We ran HSE06 on r2SCAN geometries on a Zn atom (neighbours O at 1.90, 1.91, 2.05 and 2.07 Å; nearest metal Ga at 2.81 Å; 2.26 Å from the defect) at an O vacancy (charge +1; the missing O was bonded to 1 Ga and 2 Zn; nearest metals Ga at 1.6 Å, Zn at 1.8 Å, Zn at 2.3 Å, Ga at 3.1 Å and Ga at 3.5 Å) in amorphous GaZnO_x (Ga/Zn = 1/1) (remark: not checked against measurements; a learned potential made the glass; the isotropic part lacks core polarization; this form is never the stable one in HSE06) and found that its isotropic ⁶⁷Zn hyperfine coupling constant is -9.2 MHz, its ⁶⁷Zn hyperfine principal value (smallest in magnitude) is -8.2 MHz, its intermediate-magnitude principal value of the ⁶⁷Zn hyperfine tensor is -9.0 MHz and its ⁶⁷Zn hyperfine tensor eigenvalue of greatest magnitude is -10.6 MHz. We ran HSE06 on r2SCAN geometries on a Zn atom (neighbours O at 1.86, 1.91 and 1.99 Å; H at 1.71 Å; nearest metal Zn at 2.69 Å; 1.71 Å from the defect) at interstitial H (charge 0; as H on metal; nearest metals Zn at 1.7 Å, Zn at 1.8 Å, Zn at 2.1 Å, Zn at 3.5 Å and Ga at 3.5 Å) in amorphous In-Ga-Zn oxide (In:Ga:Zn = 2:1:3) (remark: a learned potential made the glass; the structure isn't a minimum in HSE06; the isotropic part lacks core polarization; this form is never the stable one in HSE06) and found that its isotropic ⁶⁷Zn hyperfine coupling constant is -32.2 MHz, its ⁶⁷Zn hyperfine principal value (smallest in magnitude) is -15.2 MHz, its intermediate-magnitude principal value of the ⁶⁷Zn hyperfine tensor is -37.9 MHz and its ⁶⁷Zn hyperfine tensor eigenvalue of greatest magnitude is -43.5 MHz. We ran LAK on r2SCAN geometries on a Zn atom (neighbours O at 1.94, 1.97, 2.09 and 2.49 Å; nearest metal In at 2.92 Å; 2.02 Å from the defect) at an O vacancy (charge +1; the missing O was bonded to 1 In, 1 Ga and 1 Zn; nearest metals Ga at 1.7 Å, Zn at 2.0 Å, In at 2.5 Å, Ga at 3.1 Å and In at 3.5 Å) in non-crystalline In–Ga–Zn oxide with [In]:[Ga]:[Zn] = 1:3:2 (remark: not checked against measurements; a learned potential made the glass; the isotropic part lacks core polarization; this form is never the stable one in HSE06) and found that its isotropic ⁶⁷Zn hyperfine coupling constant is 80.0 MHz, its ⁶⁷Zn hyperfine principal value (smallest in magnitude) is 71.0 MHz, its intermediate-magnitude principal value of the ⁶⁷Zn hyperfine tensor is 74.0 MHz and its ⁶⁷Zn hyperfine tensor eigenvalue of greatest magnitude is 96.0 MHz. When a Zn atom (neighbours O at 1.95, 1.96 and 2.00 Å; H at 1.73 Å; nearest metal Zn at 3.04 Å; 1.73 Å from the defect) at an O vacancy holding two H (charge +1; as two H on metals; the missing O was bonded to 2 In and 2 Zn; nearest metals Zn at 2.1 Å, In at 2.3 Å, In at 2.5 Å, In at 3.0 Å and Zn at 3.3 Å) in amorphous In-Zn oxide (In:Zn = 2:1) is calculated with HSE06 on r2SCAN geometries (remark: a learned potential made the glass; the structure isn't a minimum in HSE06; the isotropic part lacks core polarization; this form is never the stable one in HSE06), the isotropic ⁶⁷Zn hyperfine coupling constant is -10.5 MHz, the ⁶⁷Zn hyperfine principal value (smallest in magnitude) is -2.6 MHz, the intermediate-magnitude principal value of the ⁶⁷Zn hyperfine tensor is -12.6 MHz and the ⁶⁷Zn hyperfine tensor eigenvalue of greatest magnitude is -16.3 MHz. We ran HSE06 on r2SCAN geometries on a Zn atom (neighbours O at 1.93, 1.93, 2.03 and 2.10 Å; nearest metal Ga at 2.74 Å; 2.23 Å from the defect) at an O vacancy (charge +1; the missing O was bonded to 2 In, 1 Ga and 1 Zn; nearest metals In at 1.9 Å, Zn at 2.2 Å, In at 2.4 Å, Ga at 2.6 Å and Ga at 3.7 Å) in non-crystalline In–Ga–Zn oxide with [In]:[Ga]:[Zn] = 2:3:1 (remark: not checked against measurements; a learned potential made the glass; it may ionize in a larger cell; the isotropic part lacks core polarization; this form is never the stable one in HSE06) and found that its isotropic ⁶⁷Zn hyperfine coupling constant is 24.9 MHz, its ⁶⁷Zn hyperfine principal value (smallest in magnitude) is 22.2 MHz, its intermediate-magnitude principal value of the ⁶⁷Zn hyperfine tensor is 24.0 MHz and its ⁶⁷Zn hyperfine tensor eigenvalue of greatest magnitude is 28.6 MHz. When a Zn atom (neighbours O at 1.94, 2.00 and 2.03 Å; nearest metal Zn at 2.84 Å; 1.81 Å from the defect) with the most spin in its sphere at an O vacancy (charge +1; the missing O was bonded to 4 Zn; nearest metals Zn at 1.8 Å, Zn at 2.1 Å, Zn at 2.7 Å, Zn at 2.8 Å and Ga at 3.5 Å) in non-crystalline In–Ga–Zn oxide with [In]:[Ga]:[Zn] = 1:3:6 is calculated with LAK on r2SCAN geometries (remark: not checked against measurements; a learned potential made the glass; the isotropic part lacks core polarization; this form is never the stable one in HSE06), the isotropic ⁶⁷Zn hyperfine coupling constant is 359 MHz, the ⁶⁷Zn hyperfine principal value (smallest in magnitude) is 348 MHz, the intermediate-magnitude principal value of the ⁶⁷Zn hyperfine tensor is 349 MHz and the ⁶⁷Zn hyperfine tensor eigenvalue of greatest magnitude is 380 MHz. When a Zn atom (neighbours O at 1.92, 1.93, 1.98 and 2.16 Å; nearest metal Ga at 2.86 Å; 5.1 Å from the defect) at an O vacancy (charge +1; the missing O was bonded to 1 Ga and 3 Zn; nearest metals Ga at 1.6 Å, Zn at 2.3 Å, Zn at 2.4 Å, Zn at 2.5 Å and Ga at 3.5 Å) in amorphous Ga-Zn oxide (Ga:Zn = 1:2) is calculated with HSE06 on r2SCAN geometries (remark: not checked against measurements; a learned potential made the glass; the isotropic part lacks core polarization; this form is never the stable one in HSE06), the isotropic ⁶⁷Zn hyperfine coupling constant is 9.1 MHz, the ⁶⁷Zn hyperfine principal value (smallest in magnitude) is 8.2 MHz, the intermediate-magnitude principal value of the ⁶⁷Zn hyperfine tensor is 8.6 MHz and the ⁶⁷Zn hyperfine tensor eigenvalue of greatest magnitude is 10.4 MHz. When a Zn atom (neighbours O at 1.94, 1.98 and 2.06 Å; H at 1.72 and 1.74 Å; nearest metal Zn at 2.71 Å; 1.72 Å from the defect) at an O vacancy holding two H (charge +1; as two H on metals; the missing O was bonded to 1 Ga and 3 Zn; nearest metals Zn at 1.8 Å, Zn at 1.9 Å, Zn at 2.6 Å, Ga at 3.1 Å and In at 3.4 Å) in amorphous InGaZnO4 is calculated with HSE06 on r2SCAN geometries (remark: a learned potential made the glass; the structure isn't a minimum in HSE06; the isotropic part lacks core polarization; this form is never the stable one in HSE06), the isotropic ⁶⁷Zn hyperfine coupling constant is -53.8 MHz, the ⁶⁷Zn hyperfine principal value (smallest in magnitude) is -35.1 MHz, the intermediate-magnitude principal value of the ⁶⁷Zn hyperfine tensor is -60.2 MHz and the ⁶⁷Zn hyperfine tensor eigenvalue of greatest magnitude is -66.2 MHz. When a Zn atom (neighbours O at 1.92, 1.95 and 1.96 Å; nearest metal Zn at 2.53 Å; 2.19 Å from the defect) with the most spin in its sphere at an O vacancy (charge +1; the missing O was bonded to 5 Zn; nearest metals Zn at 2.2 Å, Zn at 2.2 Å, Zn at 2.3 Å, Zn at 2.4 Å and Zn at 2.7 Å) in amorphous GaZnO_x (Ga/Zn = 1/5) is calculated with HSE06 on r2SCAN geometries (remark: not checked against measurements; a learned potential made the glass; it may ionize in a larger cell; the isotropic part lacks core polarization; this form is never the stable one in HSE06), the isotropic ⁶⁷Zn hyperfine coupling constant is 252 MHz, the ⁶⁷Zn hyperfine principal value (smallest in magnitude) is 241 MHz, the intermediate-magnitude principal value of the ⁶⁷Zn hyperfine tensor is 244 MHz and the ⁶⁷Zn hyperfine tensor eigenvalue of greatest magnitude is 271 MHz. When a Zn atom (neighbours O at 1.90, 1.90 and 2.11 Å; nearest metal Ga at 2.89 Å; 2.04 Å from the defect) at an O vacancy (charge +1; the missing O was bonded to 2 Ga and 1 Zn; nearest metals Ga at 1.8 Å, Zn at 2.0 Å, Ga at 2.7 Å, Ga at 3.2 Å and Ga at 3.7 Å) in amorphous Ga-Zn oxide (Ga:Zn = 5:1) is calculated with LAK on r2SCAN geometries (remark: not checked against measurements; a learned potential made the glass; the isotropic part lacks core polarization; this form is never the stable one in HSE06), the isotropic ⁶⁷Zn hyperfine coupling constant is 91.0 MHz, the ⁶⁷Zn hyperfine principal value (smallest in magnitude) is 84.0 MHz, the intermediate-magnitude principal value of the ⁶⁷Zn hyperfine tensor is 87.0 MHz and the ⁶⁷Zn hyperfine tensor eigenvalue of greatest magnitude is 103 MHz. When a Zn atom (neighbours O at 1.92, 1.94, 2.01 and 2.04 Å; H at 1.75 Å; nearest metal Ga at 2.91 Å; 1.75 Å from the defect) at interstitial H (charge 0; as H on metal; nearest metals Zn at 1.7 Å, Zn at 1.8 Å, In at 2.9 Å, In at 3.3 Å and In at 3.5 Å) in amorphous In-Ga-Zn oxide (In:Ga:Zn = 2:1:2) is calculated with DFT (r2SCAN) (remark: a learned potential made the glass; the structure isn't a minimum in HSE06; the isotropic part lacks core polarization; this form is never the stable one in HSE06), the isotropic ⁶⁷Zn hyperfine coupling constant is -55.1 MHz, the ⁶⁷Zn hyperfine principal value (smallest in magnitude) is -37.5 MHz, the intermediate-magnitude principal value of the ⁶⁷Zn hyperfine tensor is -52.1 MHz and the ⁶⁷Zn hyperfine tensor eigenvalue of greatest magnitude is -75.8 MHz. When the metal with the most spin at interstitial H (charge 0; with a neutral H atom or a hole on O) in amorphous In-Zn oxide (In:Zn = 1:2) is calculated with HSE06 on r2SCAN geometries (remark: a learned potential made the glass; the isotropic part lacks core polarization; such forms are almost never the stable ones; some sites aren't minima in HSE06; most sites ionize in HSE06), the isotropic ⁶⁷Zn hyperfine coupling (mean over 12 sites where that is Zn) is -41.0 MHz, the isotropic ⁶⁷Zn hyperfine coupling (lowest of 12 sites where that is Zn) is -68.0 MHz, the isotropic ⁶⁷Zn hyperfine coupling (highest of 12 sites where that is Zn) is 4.0 MHz and the scatter (1σ) of the isotropic ⁶⁷Zn hyperfine coupling (over 12 sites where that is Zn) is 24 MHz. We ran DFT (r2SCAN) on a Zn atom (neighbours O at 1.87, 1.96 and 1.99 Å; nearest metal Zn at 2.73 Å; 4.22 Å from the defect) at an O vacancy holding one H (charge 0; as H on metal; the missing O was bonded to 1 Ga and 2 Zn; nearest metals Ga at 1.8 Å, Zn at 2.1 Å, Zn at 2.7 Å, Zn at 2.8 Å and Zn at 3.7 Å) in non-crystalline In–Ga–Zn oxide with [In]:[Ga]:[Zn] = 1:1:2 (remark: not checked against measurements; a learned potential made the glass; it may ionize in a larger cell; the isotropic part lacks core polarization; this form is never the stable one in HSE06) and found that its isotropic ⁶⁷Zn hyperfine coupling constant is 114 MHz, its ⁶⁷Zn hyperfine principal value (smallest in magnitude) is 105 MHz, its intermediate-magnitude principal value of the ⁶⁷Zn hyperfine tensor is 110 MHz and its ⁶⁷Zn hyperfine tensor eigenvalue of greatest magnitude is 126 MHz. We ran LAK on r2SCAN geometries on a Zn atom (neighbours O at 1.87, 1.91 and 2.07 Å; nearest metal Ga at 2.79 Å; 1.74 Å from the defect) at an O vacancy (charge +1; the missing O was bonded to 1 In, 1 Ga and 1 Zn; nearest metals Zn at 1.7 Å, Ga at 1.9 Å, In at 2.7 Å, Zn at 3.3 Å and Zn at 3.3 Å) in non-crystalline In–Ga–Zn oxide with [In]:[Ga]:[Zn] = 5:1:6 (remark: not checked against measurements; a learned potential made the glass; it may ionize in a larger cell; the isotropic part lacks core polarization; this form is never the stable one in HSE06) and found that its isotropic ⁶⁷Zn hyperfine coupling constant is 118 MHz, its ⁶⁷Zn hyperfine principal value (smallest in magnitude) is 107 MHz, its intermediate-magnitude principal value of the ⁶⁷Zn hyperfine tensor is 111 MHz and its ⁶⁷Zn hyperfine tensor eigenvalue of greatest magnitude is 137 MHz. We ran LAK on r2SCAN geometries on a Zn atom (neighbours O at 1.93, 1.95, 2.01 and 2.17 Å; nearest metal In at 2.97 Å; 2.18 Å from the defect) at an O vacancy (charge +1; the missing O was bonded to 3 In and 1 Zn; nearest metals In at 2.1 Å, Zn at 2.2 Å, In at 2.3 Å, In at 2.5 Å and Ga at 3.3 Å) in non-crystalline In–Ga–Zn oxide with [In]:[Ga]:[Zn] = 2:1:1 (remark: not checked against measurements; a learned potential made the glass; it may ionize in a larger cell; the isotropic part lacks core polarization; this form is never the stable one in HSE06) and found that its isotropic ⁶⁷Zn hyperfine coupling constant is 32.1 MHz, its ⁶⁷Zn hyperfine principal value (smallest in magnitude) is 30.3 MHz, its intermediate-magnitude principal value of the ⁶⁷Zn hyperfine tensor is 30.6 MHz and its ⁶⁷Zn hyperfine tensor eigenvalue of greatest magnitude is 35.2 MHz. We ran LAK on r2SCAN geometries on a Zn atom (neighbours O at 1.93, 1.98 and 2.02 Å; nearest metal Zn at 2.93 Å; 1.89 Å from the defect) with the most spin in its sphere at an O vacancy (charge +1; the missing O was bonded to 4 Zn; nearest metals Zn at 1.9 Å, Zn at 1.9 Å, Zn at 2.7 Å, Zn at 2.7 Å and Zn at 3.4 Å) in non-crystalline In–Ga–Zn oxide with [In]:[Ga]:[Zn] = 1:1:4 (remark: not checked against measurements; a learned potential made the glass; it may ionize in a larger cell; the isotropic part lacks core polarization; this form is never the stable one in HSE06) and found that its isotropic ⁶⁷Zn hyperfine coupling constant is 393 MHz, its ⁶⁷Zn hyperfine principal value (smallest in magnitude) is 382 MHz, its intermediate-magnitude principal value of the ⁶⁷Zn hyperfine tensor is 383 MHz and its ⁶⁷Zn hyperfine tensor eigenvalue of greatest magnitude is 416 MHz. We ran HSE06 on r2SCAN geometries on a Zn atom (neighbours O at 1.91, 1.94, 1.97 and 2.02 Å; nearest metal Ga at 2.97 Å; 4.32 Å from the defect) at an O vacancy (charge +1; the missing O was bonded to 2 Ga and 1 Zn; nearest metals Ga at 1.8 Å, Zn at 2.4 Å, Ga at 3.0 Å, Ga at 3.1 Å and Ga at 3.2 Å) in amorphous Ga-Zn oxide (Ga:Zn = 2:1) (remark: not checked against measurements; a learned potential made the glass; the isotropic part lacks core polarization; this form is never the stable one in HSE06) and found that its isotropic ⁶⁷Zn hyperfine coupling constant is 7.8 MHz, its ⁶⁷Zn hyperfine principal value (smallest in magnitude) is 7.2 MHz, its intermediate-magnitude principal value of the ⁶⁷Zn hyperfine tensor is 7.3 MHz and its ⁶⁷Zn hyperfine tensor eigenvalue of greatest magnitude is 9.0 MHz. We ran HSE06 on r2SCAN geometries on a Zn atom (neighbours O at 1.94, 1.95, 2.03 and 2.04 Å; H at 1.85 Å; nearest metal In at 2.85 Å; 1.85 Å from the defect) at interstitial H (charge 0; as H on metal; nearest metals Zn at 1.8 Å, Zn at 2.0 Å, In at 2.3 Å, In at 3.0 Å and Zn at 3.1 Å) in amorphous In-Zn oxide (In:Zn = 1:3) (remark: a learned potential made the glass; the structure isn't a minimum in HSE06; the isotropic part lacks core polarization; this form is never the stable one in HSE06) and found that its isotropic ⁶⁷Zn hyperfine coupling constant is -42.5 MHz, its ⁶⁷Zn hyperfine principal value (smallest in magnitude) is -35.0 MHz, its intermediate-magnitude principal value of the ⁶⁷Zn hyperfine tensor is -40.7 MHz and its ⁶⁷Zn hyperfine tensor eigenvalue of greatest magnitude is -51.9 MHz. We ran LAK on r2SCAN geometries on a Zn atom (neighbours O at 1.90, 1.97, 2.04 and 2.15 Å; H at 1.72 Å; nearest metal Zn at 2.76 Å; 1.72 Å from the defect) at interstitial H (charge 0; as H on metal; nearest metals Zn at 1.7 Å, In at 2.4 Å, Zn at 3.0 Å, In at 3.2 Å and Zn at 3.2 Å) in non-crystalline In–Ga–Zn oxide with [In]:[Ga]:[Zn] = 4:2:3 (remark: a learned potential made the glass; the structure isn't a minimum in HSE06; the isotropic part lacks core polarization; this form is never the stable one in HSE06) and found that its isotropic ⁶⁷Zn hyperfine coupling constant is -84.0 MHz, its ⁶⁷Zn hyperfine principal value (smallest in magnitude) is -64.0 MHz, its intermediate-magnitude principal value of the ⁶⁷Zn hyperfine tensor is -81.0 MHz and its ⁶⁷Zn hyperfine tensor eigenvalue of greatest magnitude is -108 MHz. We ran LAK on r2SCAN geometries on a Zn atom (neighbours O at 1.92, 1.99 and 1.99 Å; H at 1.78 Å; nearest metal Zn at 2.83 Å; 1.78 Å from the defect) at interstitial H (charge 0; as H on metal; nearest metals Zn at 1.6 Å, Zn at 1.8 Å, In at 2.7 Å, Zn at 2.9 Å and Zn at 2.9 Å) in amorphous In-Zn oxide (In:Zn = 1:5) (remark: a learned potential made the glass; the structure isn't a minimum in HSE06; the isotropic part lacks core polarization; this form is never the stable one in HSE06) and found that its isotropic ⁶⁷Zn hyperfine coupling constant is -20.2 MHz, its ⁶⁷Zn hyperfine principal value (smallest in magnitude) is -8.3 MHz, its intermediate-magnitude principal value of the ⁶⁷Zn hyperfine tensor is -24.7 MHz and its ⁶⁷Zn hyperfine tensor eigenvalue of greatest magnitude is -27.5 MHz. We ran LAK on r2SCAN geometries on a Zn atom (neighbours O at 1.86, 1.88 and 2.05 Å; nearest metal Zn at 2.95 Å; 2.16 Å from the defect) at an O vacancy (charge +1; the missing O was bonded to 1 Ga and 2 Zn; nearest metals Ga at 1.8 Å, Zn at 2.0 Å, Zn at 2.2 Å, In at 2.9 Å and Ga at 3.4 Å) in non-crystalline In–Ga–Zn oxide with [In]:[Ga]:[Zn] = 5:1:3 (remark: not checked against measurements; a learned potential made the glass; the isotropic part lacks core polarization; this form is never the stable one in HSE06) and found that its isotropic ⁶⁷Zn hyperfine coupling constant is 5.6 MHz, its ⁶⁷Zn hyperfine principal value (smallest in magnitude) is 0.8 MHz, its intermediate-magnitude principal value of the ⁶⁷Zn hyperfine tensor is 4.8 MHz and its ⁶⁷Zn hyperfine tensor eigenvalue of greatest magnitude is 11.2 MHz.